Computed values

| compound | system | theory | Bi-I distance (center to ligand) [Å] | I-Bi-I angle [degrees] |
|---|---|---|---|---|
| gaseous BiI3 | name: bismuth triiodide | ωB97X-D3(BJ) | 2.733 | 98 |